compound & space group & case & method & hole effective mass (harmonic mean over directions) [m_0] \\
\hline
LiInH2F2 & R3m & external pressure of 2 GPa & PBEsol & 0.764 \\
Zn4S3Se & P3m1 & +2% strain along [0001], no Poisson relaxation & PBE & 0.385 \\